PBE0-1/3 predicts that orthorhombic LaMnO3 (lanthanum manganite) [Pnma] has a theoretical gap between filled and empty levels of 1.322 eV and a largest spin moment on one atom of 3.619 μB. In the lab, it shows an ordered moment of 3.7 μB (for Mn). MS1 gives trigonal In2GaSb3 [P3m1] a theoretical gap between filled and empty levels of 0.000 eV. N12 gives Sn_Te^{0} (site 1 of 3) in monoclinic Pb5SnSe3Te3 [Cm] (36-atom cell) (remark: doubtful: the moment doesn't fit the electron count, so bands are partly filled on this k-mesh) a theoretical gap between filled and empty levels of 0.000 eV. DD-r²SCANH gives Bi_Sn in perovskite strontium stannate [Pnma] (1 in 8) a theoretical gap between filled and empty levels of 1.428 eV, a net spin moment of the cell of 1 μB and a largest spin moment on one atom of 0.181 μB. LDA gives Ta_Ba in cubic barium disilicide (25% Ta) a theoretical gap between filled and empty levels of 0.000 eV. GGA-PBEsol gives Sn substituting for Ga (next to 4 Sb) in In2Ga2AsSb3 [Amm2] (12.5% Sn) a theoretical gap between filled and empty levels of 0.000 eV. HSE predicts that Vac_Si^{0} (next to 3 Ge and 1 Si) in monoclinic Sn3Ge5Si4 [Cm] (36-atom cell) has a theoretical gap between filled and empty levels of 0.000 eV. GGA-PBEsol predicts that cubic TiMnIrSn [F-43m] has a theoretical gap between filled and empty levels of 0.150 eV and a theoretical widest gap near the Fermi level of 0.203 eV. GGA-PBEsol predicts that Pb_In in tetragonal In2GaAlTe4 [I-42m] (1 in 8) has a theoretical gap between filled and empty levels of 0.000 eV. PBEsol+D3 gives Bi substituting for Te in a sheet of Si2Te (1 in 8) a theoretical gap between filled and empty levels of 0.000 eV. r²SCAN predicts that P_Si in monoclinic ordered Ge0.875Si0.125 [P21/m] (1 in 6) has a theoretical gap between filled and empty levels of 0.000 eV. GGA-PBEsol predicts that Vac_S^{0} in rhombohedral Y2CS [R-3m] (28-atom cell) has a theoretical gap between filled and empty levels of 0.000 eV.